First-principles data

With scalar-relativistic r2SCAN, we obtain for a single gas-phase pair of neutral Ge and Lu atoms (lowest electronic state found, relative to the separated-atom limit) (remark: not checked against measurements) an interaction energy (2.4 Å apart) of -2.257 eV.

With HSE06 ΔSCF on r2SCAN+rVV10 geometries, we obtain for a surface In atom (bonded to 3 O, and to F of the adsorbate; 0.7 Å below the adsorbate-free surface's top heavy atom) beside reacted NF3 (split into NO (with O from the slab, on O), F (on In and Zn) and 2 × F (on Ga)) on bare amorphous InGaZnO4 (coverage 0.86 per nm²) (remark: its lab check passed, but had no case like this; one small patch, and a learned potential made the glass; other products may be lower) a core-level In 3d5/2 binding-energy shift (relative to the substrate's own line) of 0.90 eV.

Calculations on an In atom (neighbours O at 2.03, 2.07, 2.10, 2.22 and 2.35 Å; H at 2.42 Å; nearest metal Zn at 3.18 Å; 2.42 Å from the defect) at interstitial H (charge 0; as H on metal; nearest metals Zn at 1.6 Å, Zn at 1.9 Å, In at 2.4 Å, Zn at 3.1 Å and Zn at 3.2 Å) in amorphous In-Zn mixed oxide with a molar In-to-Zn ratio of 1:1 with LAK on r2SCAN geometries (remark: a learned potential made the glass; the structure isn't a minimum in HSE06; this form is never the stable one in HSE06) yield a net s spin on the atom (in its PAW sphere) of -0.003 electrons, a net p spin on the atom (in its PAW sphere) of -0.003 electrons and a net d spin on the atom (in its PAW sphere) of 0.002 electrons.

With RPBE on PBEsol geometries, we obtain for Mo-site Nb impurity at the mixed dislocation (b = 1/2⟨111⟩, character angle 71°) in cubic Mo [#229] (Burgers vector b = 1/2⟨111⟩, ξ = ⟨111⟩, glide on (110), linear defect density of 1 per 8.1 Å) (remark: the same calculation in r2SCAN missed its lab check in other metals) a binding energy to the dislocation (positive if they attract) of 0.24 eV.

Calculations on polar orthorhombic ZrO2 (space group 29) with a cation-site Ge fraction of 6.25% (-2% biaxially strained (111) film, disorder represented by a single Zr30Ge2O64 SQS, concerted polarization flip, polar and spacer layers exchanging roles) with HSE06 on r2SCAN+rVV10 geometries yield a calculated band gap (at the transition state) of 5.62 eV.

Calculations on a Vac_Cu center in orthorhombic AlCu3 [#59] (Wyckoff multiplicity 2, point symmetry mm2, axes chosen so that b > a) with RPBE + dilute-defect thermodynamics with r2SCAN vibrations (remark: the same calculation in r2SCAN missed its lab check on diffusion in compounds) yield a log10 of the equilibrium concentration per lattice site at 400 °C (stoichiometric crystal) of -6.9, a log10 of the equilibrium concentration per lattice site at 400 °C (0.2 at.% excess Al) of -6.8 and a log10 of the equilibrium concentration per lattice site at 400 °C (0.2 at.% excess Cu) of -6.9.

With PBEsol (partly with r2SCAN force constants) + T-matrix and Boltzmann transport, we obtain for Cr on Mg's site in MgO [Fm-3m] (charge +1, 3 unpaired electrons, no free-carrier scattering, 1e20 defects/cm³) (remark: the same calculation in r2SCAN missed its lab check on dopants that give free carriers; the defect's scattering is probably a little low; leaves out scattering by the defect's spin or reorientation) a lattice thermal conductivity at 200 K of 75.1 W/(m K), a lattice thermal conductivity at 400 K of 35.8 W/(m K) and a lattice thermal conductivity at 600 K of 22.7 W/(m K).

With ωB97M-V//ωB97X-D3(BJ), we obtain for the H⁺ + BO⁻ ion-pair channel of gas-phase B(O)H under electron impact (remark: not checked against measurements) a thermochemical threshold energy at 0 K of 15.64 eV.

Calculations on vacancy-compensated antipolar Pbca-HfO2 (6.25 cation% Gd, 3.12 cation% Ti, 1.56% of O sites vacant) (σ = 0, single SQS configuration, Hf29Gd2TiO63) with DFT-PBEsol (remark: not checked against measurements; 4f levels left out) yield a calculated band gap (counting any defect levels) of 3.23 eV.

Calculations on the removal of CO from gaseous Ru(CO)(NH3) to leave Ru(NH3) with B2GP-PLYP-D3(BJ)//ωB97X-D3(BJ) (remark: not checked against measurements; a ground state's spin is unsure) yield a bond dissociation energy at 0 K of 3.06 eV.

With rev-vdW-DF2, we obtain for the band of the O-H stretch of OH bonded to Hf (the 2nd highest in wavenumber of 3 such; one mode per cell) at the reacting site before the step Hf-O-H* + HfCl4 → Hf-O-HfCl3* + HCl (earlier: HfCl4 binds at O-H and loses Cl as HCl, then H2O replaces the grafted group's Cl with OH, releasing HCl (three times)) on alpha-cristobalite SiO2 (101) surface carrying 4.9 × 10¹⁴ single silanols/cm² (1.6 nm² per periodic cell) a mean length of the stretching bonds of 0.969 Å.

With transition-state theory on r2SCAN+rVV10, we obtain for the reaction MoO2Cl* + H2 → MoHO2* + HCl on amorphous Ta2O5 with 4.7 OH per nm², carrying the product of O-H* + MoO2Cl2 → O-MoO2Cl* + HCl (A = 1.27 nm², P = 10 Pa) (remark: not checked against measurements; one patch of a glass that a learned potential made; the precursor's own reaction is doubtful; the reference surface relaxed to a lower form; the slab has a lower form) a Arrhenius activation energy of the reaction from the adsorbed state (250 °C) of 1.32 eV, a log10 of the prefactor of the reaction from the adsorbed state in s⁻¹ (250 °C) of 10.1, a log10 of the rate constant of the reaction from the adsorbed state in s⁻¹ (250 °C) of -2.6, a log10 of the reverse rate constant in s⁻¹ (250 °C) of 10.2, a Arrhenius activation energy of desorption of the gaseous product (250 °C) of 0.35 eV and a log10 of the prefactor of desorption of the gaseous product in s⁻¹ (250 °C) of 15.1.